1. C2H4 adsorbed on bare cubic TaN(100), distorted, coverage 0.65 per nm², intact: r2SCAN+rVV10 (remark: the thin slab distorts; the surface is metastable, as it has a lower form) shortest bond from adsorbate C to surface Ta 2.21 Å, maximum change in C–C bond length upon adsorption 0.230 Å, maximum change in C–H bond length upon adsorption 0.015 Å